Simulation summary

Ni(111) with adsorbed CH₃N(CH)CH₂CH(CH₃)O | rev-vdW-DF2 | shortest C–Ni bond length between adsorbate and surface: 1.95 angstrom | shortest H–Ni bond length between adsorbate and surface: 1.67 angstrom | shortest O–Ni bond length between adsorbate and surface: 1.95 angstrom | d(C–H) in the adsorbate: 1.18 angstrom | maximum C-N bond length within the adsorbate: 1.46 angstrom | d_max(C-C) within the adsorbate: 1.54 angstrom
CH₃CHCHC on the Al/Ni-terminated (110) surface of NiAl | rev-vdW-DF2 | shortest C–Ni bond length between adsorbate and surface: 1.89 angstrom | shortest C–Al bond length between adsorbate and surface: 2.05 angstrom | d_max(C-C) within the adsorbate: 1.50 angstrom | d(C–H) in the adsorbate: 1.10 angstrom